Simulation summary

Tl5BiTe4, (110) slab, film thickness ~9 Å, plane indexed on the ordered lattice / DFT-HSE06 / CBM depth below vacuum 3.47 eV
tetragonal La8Rh5Co [I-4, no. 82], Pd on the Rh site (site 1 of 2), substitution level 1/10 / DFT-r2SCAN / a 8.946 angstrom / c-axis lattice parameter 9.010 angstrom / average distance from the dopant site to its 4 nearest neighbors 2.917 angstrom / volumetric strain based on volume per atom 0.612 %
orthorhombic La5PAs4 (010) [Immm, no. 71], film thickness 6.1 Å / HISS / calculated min. direct gap 0.586 eV
trigonal NiCu5 (10-10) [P-3m1, no. 164], film thickness 4.3 Å / DFT-r2SCAN / mean nearest-neighbour (NN) spacing 2.418 angstrom / z_max − z_min of the slab's atomic positions 3.461 angstrom / shortest interatomic distance 2.340 angstrom